Calculations on an O atom (bonded to C) of intact adsorbed CO on bare Ge(100) slab with p(2×2) dimer buckling (coverage 0.78 per nm²) with PBEsol ΔSCF on r2SCAN+rVV10 geometries (remark: not checked against measurements; less sure, as electrons probably drifted into a level that the hole pulls down) yield a core-level O 1s binding-energy shift (relative to O bonded to C in gaseous CO) of -4.60 eV.
With rev-vdW-DF2//r2SCAN+rVV10, we obtain for the etch step (*N)2(*NH)SiF + H2O(g) → (*N)(*NH)SiF(OH) + *NH (H2O breaking the Si-N back bond (to *N)) on amorphous Si3N4 with 4.3 F and 4.3 NH per nm² (at the Si that starts bonded to F at 1.59, N at 1.69, N at 1.80 and N at 1.84 Å, whose 1.84 Å bond breaks, 1.16 nm² cell) (remark: not checked against measurements; one patch of a glass that a learned potential made; one site of one small amorphous model; the surface is metastable, as it has a lower form) an adsorption energy before reaction (negative if bound) of -0.58 eV.
With rev-vdW-DF2, we obtain for Al(CH3)Cl* → AlCl* + CH3* on Rh(100) (remark: this method puts whole depositions too far uphill) a reaction energy (each species adsorbed separately) of -0.42 eV.
With RPBE//rev-vdW-DF2, we obtain for the reaction HI* → H* + I* on Mo(110) precovered with 2.3 acac per nm² (1.75 nm² cell, acac: acetylacetonate) (remark: not checked against measurements; the layer rearranges into a higher form than its reference, and a lower one may exist; the layer has a lower arrangement that the search missed) a reaction energy (each species adsorbed separately) of -2.41 eV.
With PBEsol with a finer k-mesh on r2SCAN+rVV10 geometries, we obtain for a shorted capacitor of tetragonal (P4mm) PbTiO3 (001) between Au(001) electrodes (17 cation planes thick, ending in TiO2, fcc Au strained to fit the film, abrupt single-domain model) (remark: the same calculation in r2SCAN+rVV10 missed its lab check; the electrode is strained by up to 5.7%; sensitive to the k-mesh; a band edge is near the Fermi level in r2SCAN+rVV10, so carriers may spill into the film; includes any change in the interface's bonding) a change in the electron barrier on polarization switching (pointing away from the electrode minus toward it) of 0.93 eV.
Calculations on indium-site silicon paired with interstitial oxygen in bixbyite diindium trioxide (charge -1, C1 symmetry, local vibrational mode: the 3rd highest of 6 found about its light atoms, mainly a stretch of O-Si) with r2SCAN (remark: further local modes may be missing) yield a share of the mode's kinetic energy (on an O 1.65 Å from the defect's Si) of 0.62, a share of the mode's kinetic energy (on the defect's Si) of 0.33, a share of the mode's kinetic energy (on an O 1.66 Å from the defect's Si) of 0.02 and an angle of the motion from a ⟨110⟩ direction (for the defect's Si) of 21 degrees.
With RPBE at r2SCAN's lattice, we obtain for interstitial carbon paired with the hydrogen interstitial in cubic diamond (carbon) (charge 0, Cs symmetry) a bond length C-H (at the defect) of 1.021 Å.
Calculations on a freestanding (101)-oriented tetragonal ZrO2 (P42/nmc) thin film with a thickness of 6 cation layers (indexed on a 3.6 × 3.6 × 5.2 Å cell, bare, doped with 1 Sr for Zr and 1 O vacancy per 45 Å² cell, dopants in the middle layers) with r2SCAN+rVV10 (remark: not checked against measurements; the doped film is only metastable) yield a mean change on doping in the bond vectors of cation layer 1 (counted from the surface, mean of both faces) of 0.23 Å, a mean change on doping in the bond vectors of cation layer 2 (counted from the surface, mean of both faces) of 0.29 Å and a mean change on doping in the bond vectors of cation layer 3 (counted from the surface, mean of both faces) of 0.31 Å.
With r2SCAN on HSE06 geometries, we obtain for oxygen-site fluorine paired with hafnium-site silicon in m-hafnium(IV) oxide (charge 0, spin 1/2, on the O site with 3 Hf at a mean 2.08 Å, about C1 symmetry, nucleus: Si with 3 O at 1.68 to 1.72 Å, part of the defect and with the most spin) a net spin on the atom (in its Voronoi cell) of 0.597 electrons.
With ωB97M-V//r2SCAN+rVV10, we obtain for the reaction Ga* + 3 F* + 3 HNMe2(g) → Ga(NMe2)3(g) + 3 HF(g) at the added Ga atom (originally bonded to 6 F) on GaF3(01-12) plus one GaF3 unit (2.01 nm² cell) (remark: r2SCAN+rVV10 missed its lab check on which materials etch) an overall reaction energy per atom removed of 4.22 eV.
Calculations on the reaction Cu(CF2C(O)CHC(CF3)O)(hfac)* → Cu(hfac)* + CF2C(O)CHC(CF3)O* on Al/Cu-terminated η2-CuAl(001) (axes b < c < a) (hfac: hexafluoroacetylacetonate) with harmonic transition-state theory on RPBE//rev-vdW-DF2 (remark: the barrier may be too low, as DFT didn't follow the whole path) yield a log10 of the forward rate constant in s⁻¹ (200 °C) of 11.5, a log10 of the forward rate constant in s⁻¹ (300 °C) of 11.7, a log10 of the forward rate constant in s⁻¹ (400 °C) of 11.9 and a log10 of the backward rate constant in s⁻¹ (300 °C, per site at unit coverages) of 4.0.
Calculations on silicon-site gold in 4H-carborundum (space group P63mc) (4H polytype, charge -1, spin 1, on the hexagonal site of Si, about Cs symmetry, nucleus: C with 4 Si at 1.87 to 1.89 Å, 4.78 Å from the atom with the most spin, mean of 4 alike) with r2SCAN on HSE06 geometries (remark: the ground state is unsure; in a test radical the isotropic part was over 25% off the all-electron value) yield an isotropic ¹³C hyperfine coupling a of 9.11 MHz and an axial ¹³C hyperfine coupling b (A∥ = a + 2b) of 2.35 MHz.
With LAK on r2SCAN geometries, we obtain for an In atom (bonded to 5 O at 2.08 to 2.17 Å) in amorphous InGaO_x (In/Ga = 3/1) (defect-free, quenched sample 5) (remark: such values missed their lab check, which had only other elements; a learned potential made the glass) a quadrupole coupling C_Q of ¹¹⁵In of 142 MHz.
With optB88-vdW//rev-vdW-DF2, we obtain for the reaction AlH(CH3)2* → Al(CH3)2* + H* on Al-terminated Al3Ti(110) precovered with 3.6 N(CH3)2 per nm² (1.4 nm² cell) (remark: this method puts whole depositions too far uphill; the layer rearranges into a higher form than its reference, and a lower one may exist; an adsorbed state may be short-lived; it may split as it lands) a reaction energy (each species adsorbed separately) of -0.04 eV.
Calculations on gallium-site boron paired with the beryllium interstitial in wurtzite gallium mononitride (charge +1, spin 1/2, about Cs symmetry, nucleus: B with 3 N at 1.51 to 1.65 Å and 1 Be at 1.89 Å, part of the defect and with the most spin) with r2SCAN on HSE06 geometries (remark: this charge is never the stable one) yield a quadrupole coupling eQVzz/h of ¹¹B of 1.12 MHz and a net spin on the atom (in its Voronoi cell) of 0.498 electrons.
Calculations on K on Ga's site in beta-Ga2O3 (space group C2/m) (charge -1, spin 1/2, on the Ga site with 6 O at a mean 2.00 Å, about C1 symmetry, nucleus: Ga with 6 O at 1.93 to 2.08 Å, 3.26 Å from the atom with the most spin) with HSE06 (remark: this charge is never the stable one; the isotropic part lacks core polarization) yield an isotropic ⁶⁹Ga hyperfine coupling a of -12.1 MHz and an axial ⁶⁹Ga hyperfine coupling b (A∥ = a + 2b) of 0.38 MHz.